{"formula": "Co2AuCu2In", "sg": "P3m1", "case": "under 16 GPa", "xc": "WC", "density of states within about 0.2 eV of the Fermi level [states/eV per atom]": 0.959, "spin polarisation near the Fermi level [%]": -52.06, "largest spin moment on one atom [μB]": 0.927}
{"formula": "CoPtRu2Al4", "sg": "P4mm", "xc": "GGA-PBEsol", "density of states within about 0.2 eV of the Fermi level [states/eV per atom]": 0.565, "shear modulus (Hill average) [GPa]": 99.42, "Young's modulus (Hill average) [GPa]": 257.1, "elastic constant C11 [GPa]": 290.9, "elastic constant C12 [GPa]": 178.2, "elastic constant C13 [GPa]": 144.0}